{"compound": "tetragonal TiNi₄Al₅", "space_group": "P4/mmm, No. 123", "system": "+1% biaxial strain in the (001) plane", "method": "DFT-PBEsol", "volume per atom [A^3/atom]": 12.6}
{"compound": "trigonal HgCd₅S₄Te₂", "space_group": "P3m1, No. 156", "method": "MACE-MPA-0 (machine-learned potential)", "lowest zone-centre optic mode frequency (negative when imaginary) [1/cm]": 18.06}
{"compound": "Cu2CdSnSe4", "space_group": "C2", "method": "r²SCAN+rVV10", "remark": "doubtful: it includes the strain energy of another functional's geometry", "heat of formation [eV per atom]": -0.29}
{"compound": "Cs2NaYbCl6", "space_group": "Fm-3m", "system": "+1.2% biaxial strain in the (001) plane", "method": "DFT-HSE06", "remark": "4f levels left out", "calculated smallest direct gap [eV]": 6.710, "strain energy [meV/atom]": 0.813, "average of the two in-plane principal stresses (tension taken as positive) [GPa]": 0.448}
{"compound": "monoclinic MoCrSb₄", "space_group": "Cm, No. 8", "system": "-1.2% biaxial strain in the (001) plane", "method": "DFT-r2SCAN", "volume per atom [A^3/atom]": 21.5}
{"compound": "C12H8AgN5O3", "space_group": "C2", "system": "at 2 GPa", "method": "rVV10", "mh* (harmonic average over directions) [m0]": 3.651}
{"compound": "tetragonal Ni₂B", "space_group": "I4/mcm, No. 140", "system": "+6.75% shear strain between [001] and [100]", "method": "SCAN+rVV10", "DOS within ~0.2 eV of EF [states/eV per atom]": 0.572}
{"compound": "orthorhombic BaCr₂O₅", "space_group": "Pmmn, No. 59", "system": "+1.5% uniaxial strain along [001]", "method": "MACE-MPA-0 (machine-learned potential)", "strain energy [meV/atom]": 0.533, "axial stress under uniaxial loading (tensile positive) [GPa]": 0.739}
{"compound": "orthorhombic YSc₃Sb₃Te", "space_group": "Amm2, No. 38", "method": "PET-OMat-S (machine-learned potential)", "volume per atom [A^3/atom]": 26.6}
{"compound": "rhombohedral Ga₆InP₆Sb", "space_group": "R3m, No. 160", "method": "DFT-PBEsol", "heat of formation [eV per atom]": -0.29}
{"compound": "orthorhombic Mg₆Pt₈ZnCd", "space_group": "Cmmm, No. 65", "method": "DFT-r2SCAN", "lattice parameter a [Å]": 5.909, "unit-cell parameter b [Å]": 14.23, "c-axis length [Å]": 5.899, "density ρ [g cm⁻³]": 12.62, "nearest-neighbor distance averaged over all atoms [Å]": 2.726}
{"compound": "orthorhombic Ba₂Bi₂O₅", "space_group": "Ima2, No. 46", "method": "SCAN", "calculated smallest direct gap [eV]": 1.616}